{"formula": "SnIn2Cl2Br2", "sg": "C2/m", "xc": "r2SCAN+rVV10", "cell volume per atom [Å^3/atom]": 32}